[PBEsol] intermetallic TaIr(100) (Pmma, orthorhombic), 20.6 Å film: specific surface energy = 2.6 J/m2
[PBEsol] intermetallic MgHf₅Ir₆ (Immm, orthorhombic): incompressibility = 200 GPa
[LDA] B2 IrAl (Pm-3m, cubic), Au on the Ir site, 1 in 16 (remark: doubtful: it includes the strain energy of another functional's geometry): substitution energy E_sub = 2.1 eV
[PBEsol] B2PSb (R3m), (11-20) surface, 8.6 Å film: ionization energy = 5.0 eV
[PBEsol] YbCeSe₃ (ytterbium cerium selenide) (Cmcm, orthorhombic): calculated electronic band gap = 0.0 eV
[HSE06] Sc₂InN₃ (scandium indium nitride) (Cmcm, orthorhombic), (001) facet, 9.1 Å film: ionization energy = 4.5 eV
[SevenNet-l3i5 (machine-learned potential)] CaRu₂GeAs (I4mm, tetragonal): average volume per atom = 19 Å^3/atom
[PBEsol] V₂IrC (vanadium iridium carbide) (R3m, rhombohedral), (11-20) facet, 8.5 Å film: density of electronic states g(E) within roughly 0.2 eV on either side of the Fermi level = 0.860 states/eV per atom
[PBEsol] ZrTi₂N (zirconium titanium nitride) (Cmmm, orthorhombic), neutral Zr vacancy, 36-atom cell, from the pure elements: ΔEf = 4.6 eV
[HSE06] AgVO₃ (silver metavanadate) (P1, triclinic), Au on the Ag site (site 2 of 4), 1 in 8: calculated width of the largest electronic gap close to EF = 2.508 eV, calculated E_gap (HOMO-LUMO) = 2.508 eV
[LDA] intermetallic Mn₂Fe₃Ni₇ (F222, orthorhombic): density of electronic states g(E) within roughly 0.4 eV on either side of the Fermi level = 1.323 states/eV per atom, spin polarisation of the electronic states near the Fermi level = -17.76 %, largest local magnetic moment (spin contribution) = 2.863 μ_B
[r2SCAN] Cs2AgCoI4Cl2 (C2/m) (remark: doubtful): CBM effective mass = 1.56 m_0
[r2SCAN] Ti2Al3 (P4/m), (110) surface, 8.9 Å film: density of electronic states g(E) within roughly 0.2 eV on either side of the Fermi level = 0.891 states/eV per atom
[GAM] intermetallic Co₂NiCuAl₄ (Amm2, orthorhombic), In on the Al site (site 1 of 2), 1 in 16: substitution energy E_sub = 1.4 eV
[BEEF-vdW] Si₄Ge₃Sn (Cmm2, orthorhombic), Co on the Si site (next to 1 Ge, 2 Si and 1 Sn), 1 in 16: total spin magnetic moment of the cell = 0.999 μ_B, largest local magnetic moment (spin contribution) = 0.597 μ_B
[optB88-vdW] Ru2Co (P-3m1), (0001) surface, 6.3 Å film: calculated electronic band gap = 0.0 eV
[r2SCAN] La2Pd3CuAl4 (P-4m2), Ni substituting for Cu, 1 in 4: density of electronic states g(E) within roughly 0.4 eV on either side of the Fermi level = 0.677 states/eV per atom
[r2SCAN] InGa₃As₂Sb₂ (Cmm2, orthorhombic), Ge on the As site, 25% Ge: unit cell dimension a = 8.468 Å, b = 8.517 Å, c = 6.023 Å, mean distance between the dopant and its 4 nearest neighbours = 2.497 Å, relative change in volume per atom = -0.162 %
[LDA] CaB₂N₃H₁₃ (P2₁/c, monoclinic), C on the N site (site 3 of 3), 1 in 12 (remark: doubtful: it includes the strain energy of another functional's geometry): substitution energy E_sub = 4.1 eV
[PBEsol] Cd2HgO3 (R-3m): density of electronic states g(E) within roughly 0.2 eV on either side of the Fermi level = 0.141 states/eV per atom
[r2SCAN] intermetallic La₃Co(100) (Pnma, orthorhombic), 3.5 Å film: WF = 2.6 eV
[v2-sregTM] intermetallic SrMg₂Bi₂(110) (C2/m, monoclinic), 9.0 Å film: calculated smallest valence-to-conduction band gap at the same k-point = 0.940 eV
[PET-OMat-S (machine-learned potential)] GdCr₂Si₂ (gadolinium chromium silicide) (I4/mmm, tetragonal): elastic stiffness c11 = 161.2 GPa, elastic stiffness c12 = 94.82 GPa, elastic stiffness c13 = 101.1 GPa, elastic stiffness c33 = 288.6 GPa, elastic stiffness c44 = -203.4 GPa
[HSE06] AgAlSe₂ (silver aluminum selenide) (R-3m, rhombohedral), (10-10) facet, 6.4 Å film: E_vac − E_CBM = 4.4 eV